DFT results

intermetallic Zr2Al3 (Fdd2, No. 43), (1 2 0) slab; r2SCAN; work function Φ 4.26 eV
BaMg4Si3 (barium magnesium silicide) (P4/mmm, No. 123), (1 1 3) slab; r2SCAN; work function Φ 3.51 eV
ZrMn4Si2 (zirconium manganese silicide) (P4_2/mnm, No. 136), (3 1 0) slab; r2SCAN; work function Φ 4.31 eV
B1 InAs, (1 0 0) slab; r2SCAN; work function Φ 4.70 eV; vs measured: InAs (zincblende, F-43m): work function 4.55 eV
Zr5AlSn2 (I4/mcm), (112) surface; PBEsol; work function Φ 3.66 eV
Y2B4C (Pbam), (100) surface; r2SCAN; work function Φ 3.25 eV
intermetallic CoRu3 (Cmmm, No. 65), (0 2 1) slab; r2SCAN; work function Φ 5.00 eV
As1 Ca1 P2 (P-1, No. 2), (1 -1 0) slab; r2SCAN; work function Φ 4.94 eV
W2FeB2 (tungsten iron boride) (Immm, No. 71), (0 1 1) slab; r2SCAN; work function Φ 4.23 eV
Ti3Si (P42/n), (310) surface; PBEsol; work function Φ 3.74 eV
Ba3 Ge2 N2 (P2_1/m, No. 11), (1 0 1) slab; r2SCAN+rVV10; work function Φ 2.35 eV
Hf5Al3N (hafnium aluminum nitride) (P6_3/mcm, No. 193), (21-30) slab; r2SCAN; work function Φ 4.19 eV
intermetallic Y3Co3Ga8 (Immm, No. 71), (0 0 1) slab; r2SCAN; work function Φ 3.74 eV
EuGe2-type CaSi2 (P-3m1), (11-22) surface; r2SCAN+rVV10; work function Φ 3.50 eV
intermetallic Ho2RuZn3 (R-3m, No. 166), (21-31) slab; r2SCAN; work function Φ 3.32 eV
intermetallic Mg7Au2In (I4/mmm, No. 139), (1 0 5) slab; r2SCAN+rVV10; work function Φ 3.67 eV
SrPd2As2 (strontium palladium arsenide) (I4/mmm, No. 139), (1 0 3) slab; PBEsol; work function Φ 3.82 eV
ThSbTe (P4/nmm), (001) surface; r2SCAN+rVV10; work function Φ 3.89 eV
Sc5Te4 (scandium telluride) (I4/m, No. 87), (2 1 0) slab; r2SCAN+rVV10; work function Φ 3.21 eV
Zr5In3C (zirconium indium carbide) (P6_3/mcm, No. 193), (10-10) slab; r2SCAN; work function Φ 4.55 eV
Cr2Mn3Ga (P-3m1), (11-20) surface; r2SCAN; work function Φ 4.43 eV
Ag5Au5Zn2 (C2/m), (010) surface; r2SCAN; work function Φ 4.52 eV
Co3Al2Si (cobalt aluminum silicide) (P4/mmm, No. 123), (1 1 1) slab; r2SCAN; work function Φ 4.64 eV
ScNbGe (scandium niobium germanide) (P4/nmm, No. 129), (0 0 1) slab; r2SCAN; work function Φ 2.56 eV